gaseous Ga(SiMe3)Cl2, name: dichloro(trimethylsilyl)gallium
functional: ωB97X-D3(BJ)
d(Ga–Si): 2.388 Å
central atom–ligand distance d(Ga–Cl): 2.151 Å
bond angle ∠(Cl–Ga–Cl): 111 °
smallest chlorine–gallium–silicon angle: 124 °
maximum Cl-Ga-Si angle: 125 °

gaseous Ga(SiH3), name: (silyl)gallium
functional: ωB97X-D3(BJ)
d(Ga–Si): 2.545 Å